First-principles data

According to PBEsol+D3(BJ), Al1 As2 Ga1 In1 Sb1 (C2, No. 5) (remark: doubtful: it includes the strain energy of another functional's geometry) has an enthalpy of formation of -0.16 eV atom⁻¹.